{"formula": "orthorhombic Sr₃Cu₂Ge₃", "sg": "Cmcm, orthorhombic", "xc": "HSE06", "calculated band gap [eV]": 0.00}
{"formula": "trigonal Hf₄In₂BN", "sg": "P-3m1, trigonal", "case": "Al replacing B (AlB), 1 in 4", "xc": "PBEsol", "near-Fermi-level density of states (DOS, window half-width ≈ 0.4 eV) [states/eV per atom]": 0.444}
{"formula": "orthorhombic WO₃", "sg": "Pbcm, orthorhombic", "xc": "HSE06", "calculated widest band gap in the vicinity of the Fermi level [eV]": 2.684, "calculated E_LUMO − E_HOMO [eV]": 2.684, "lab value": "WO3 (P21/c): band gap = 2.7 eV (indirect)"}
{"formula": "hexagonal Ti₂PdN(11-20) slab", "sg": "P6₃/mmc, hexagonal", "case": "5.9 Å film", "xc": "HSE06", "remark": "doubtful: it includes the strain energy of another functional's geometry", "E_surf [J/m2]": 2.17}